According to RPBE, diffusion of the interstitial B along the coincidence interface of tetragonal MoSi2(110) with N-terminated TiN(111) (coincidence-site match of 4:9 surface cells, θ = 0.1°, TiN strain 0.9%, 0.6%) (remark: the same calculation in r2SCAN missed its lab check; an idealized interface; some host atoms leave their sites in the lowest form) has a segregation energy from the same defect in bulk MoSi2 (negative if bound) of -2.48 eV.
At the DFT-r2SCAN level, silver at the coincidence-lattice interface of iridium (111) with the titanium-terminated (111) face of TiN (solute coverage 1 atom per 1.02 nm², 16:13 coincidence cell, 13.9° rotation, TiN strained 0.8% and 0.8%) (remark: not checked against measurements; an idealized interface, with no sites tried inside the TiN; the conductor would break within itself first) shows a free-surface segregation energy from a substitutional site in bulk Ir (negative if bound) (solute on the Ir fracture surface) of -1.45 eV.